Computed values

| formula | symmetry | method | avg. distance from La to its 11 NNs [angstrom] |
|---|---|---|---|
| Al₃Ge₂LaLu₂Ni | Amm2 | r2SCAN meta-GGA | 3.164 |